DFT results

crystal; symmetry; functional; harmonic mean of the directional hole effective masses [mₑ]
MgCd3ZnTe5; Cm; r2SCAN meta-GGA; 0.265